{"formula": "diamond cubic Si", "case": "defect pair of substitutional zinc and substitutional tellurium, charge 0, atom: Si with 3 Si at 2.34 to 2.36 Å and 1 Te at 2.59 Å, 2.6 Å from the defect", "xc": "PBEsol ΔSCF on r²SCAN geometries", "remark": "such values missed their lab check; one k-point can split like atoms by about 0.3 eV; the frozen core may make Si's shifts 10 to 20% too large", "Si 2p BE shift vs. pristine crystal [eV]": 0.55}
{"formula": "nitrided SiO2 on the (0001) and (000-1) faces of 4H-SiC", "case": "Si atom (bonded to 3 O at 1.60 to 1.62 Å and 1 N at 1.86 Å; 2.4 Å from the defect's centre; 2.6 Å into the amorphous SiO2 from the interface at the Si face (0001) of 4H-SiC) at interstitial H (charge +1; 1.4 Å into the amorphous SiO2 from the interface at the Si face (0001) of 4H-SiC) in a stack", "xc": "r²SCAN ΔSCF on HSE06 geometries", "remark": "atoms' shifts narrowly missed their lab check; one small model of the interface; the frozen core made Si's shifts 12% too large in test molecules", "defect-induced shift in the Si 2p binding energy of the same atom [eV]": 1.12}
{"formula": "Si3N4 on the polar faces of Al0.25Ga0.75N", "case": "Si atom (bonded to 3 N at 1.73 to 2.10 Å and 1 Ga at 2.53 Å; 2.5 Å from the defect's centre; 1.7 Å into the amorphous Si3N4 from the interface at the metal face (0001) of Al0.25Ga0.75N) at a Ga dangling bond (backed by three N) (charge -1; 0.5 Å into the Al0.25Ga0.75N from the interface at the metal face (0001) of Al0.25Ga0.75N) in a stack", "xc": "PBEsol ΔSCF on HSE06 geometries", "remark": "atoms' shifts narrowly missed their lab check; one small model of the interface; the defect has rebonded away from its first site; the frozen core made Si's shifts 12% too large in test molecules", "defect-induced shift in the Si 2p binding energy of the same atom [eV]": -1.33, "Si 2p chemical shift due to initial-state effects, relative to the same atom in the defect-free system [eV]": -0.99, "Si 2p chemical shift due to final-state effects, relative to the same atom in the defect-free system [eV]": -0.34}
{"formula": "pseudomorphic Si0.5Ge0.5 on Si(001)", "case": "Si atom (bonded to 2 Si at 2.36 to 2.49 Å and 1 Ge at 2.40 Å; 2.0 Å from the defect's centre; 2.1 Å into the Si0.5Ge0.5 from the interface) at a Ge vacancy (charge 0; 3.5 Å into the Si0.5Ge0.5 from the interface) in a stack", "xc": "PBEsol ΔSCF on HSE06 geometries", "remark": "atoms' shifts narrowly missed their lab check; one small model of the interface; the frozen core made Si's shifts 12% too large in test molecules", "defect-induced shift in the Si 2p binding energy of the same atom [eV]": -0.05, "Si 2p chemical shift due to initial-state effects, relative to the same atom in the defect-free system [eV]": 0.34, "Si 2p chemical shift due to final-state effects, relative to the same atom in the defect-free system [eV]": -0.39}
{"formula": "SiO2/Si(110) interface", "case": "Si atom (bonded to 4 Si at 2.34 to 2.37 Å; 3.8 Å from the defect's centre; 6.5 Å into the Si from the other interface) at a Si vacancy (charge 0; 8.6 Å into the Si from the interface) in a stack", "xc": "r²SCAN ΔSCF on HSE06 geometries", "remark": "atoms' shifts narrowly missed their lab check; one small model of the interface; the frozen core made Si's shifts 12% too large in test molecules", "Si 2p core-level binding-energy shift ΔEB from the average peak position inside the pristine silicon [eV]": -0.10}